Simulation summary

Butylsilane adsorbed on methylated amorphous SiO₂ with 2.8 × 10¹⁴ Si-CH₃/cm² and 1.4 × 10¹⁴ OH/cm² (SiOCH model) (surface cell area 1.45 nm², p = 10 Pa) was studied in transition-state theory on HSE06-D3(BJ)//r²SCAN+rVV10 (remark: not checked against measurements; one patch of a glass that a learned potential made; the slab may have a lower form), where its log10 of the equilibrium fractional coverage by the intact molecule, ignoring reactions (250 °C) equals -7.0.